Calculated properties

- molybdenum disilicide in I4/mmm, (001) cleavage with Cu replacing Mo atoms at the fracture plane, C11b, Cu areal density 2.44 atoms/nm², i.e. 1 per 4 primitive cells of the cleavage plane, no net charge, cleavage between layers separated by 1.33 Å, symmetric Si termination: r2SCAN+rVV10 on r2SCAN geometries (remark: not checked against measurements) change in relaxed work of separation per Cu atom (bulk-to-surface segregation energy, negative if embrittling) -2.21 eV, relative shift of the relaxed separation work from the pure-crystal value -15.8 %, ideal work of separation to form two relaxed surfaces 4.61 J/m2